Computed values

Within r2SCAN+U+rVV10, AgCrF7 (space group P21/m) is found to have a theoretical smallest direct gap of 0.44 eV.
Li4CaSeI4 (space group P3m1) was studied in HSE06 hybrid DFT, where its theoretical smallest direct gap equals 4.63 eV and its theoretical band gap with SOC equals 4.13 eV.
Within r2SCAN+U, NiSc3O6 (space group R-3) is found to have a theoretical smallest direct gap of 1.29 eV.
Within r2SCAN+U, CuNiHfO4 (space group Pc) is found to have a theoretical smallest direct gap of 0.94 eV.